DFT results

With PBEsol, we obtain for monoclinic Y$_2$LaCs$_3$S$_6$ (space group Cm) an ε(0) of 12.8.
With PBEsol, we obtain for Rb2TeO2F4 (space group I4/m) (-1.6% uniaxial strain along [001]) an ε(0) of 5.6.